Calculated properties

When Hf2Cu3Ga in No. 69 is calculated with DFT-r2SCAN, the Bader partial charge averaged over Hf sites is 1.49 e, the Bader partial charge averaged over Cu sites is -0.76 e and the Bader partial charge averaged over Ga sites is -0.71 e. When Na6MnSe4 in No. 186 is calculated with r2SCAN+rVV10, the Bader partial charge averaged over Na sites is 0.84 e, the Bader partial charge averaged over Mn sites is 1.01 e and the Bader partial charge averaged over Se sites is -1.51 e. When BaCeCuS3 in No. 63 is calculated with r2SCAN+rVV10, the Bader partial charge averaged over Ba sites is 1.49 e, the Bader partial charge averaged over Ce sites is 1.83 e, the Bader partial charge averaged over Cu sites is 0.40 e and the Bader partial charge averaged over S sites is -1.24 e. We ran r2SCAN+rVV10 on Ba2RhPtN in P4/mmm and found that its Bader partial charge averaged over Ba sites is 1.30 e, its Bader partial charge averaged over Rh sites is -0.06 e, its Bader partial charge averaged over Pt sites is -1.30 e and its Bader partial charge averaged over N sites is -1.25 e.